- amorphous InGaZnO<sub>4</sub> quenched at 3 K/ps, O atom (bonded to 1 In and 2 Ga; 2.95 Å from the defect) at an O vacancy holding one H (charge +1; as H on metal; the missing O was bonded to 2 Ga and 2 Zn; nearest metals Zn at 1.6 Å, Zn at 2.2 Å, Ga at 2.3 Å, Ga at 2.6 Å and Ga at 3.5 Å): HSE06 on r2SCAN geometries (remark: such values missed their lab check; a learned potential made the glass) quadrupole coupling C_Q of ¹⁷O 5.93 MHz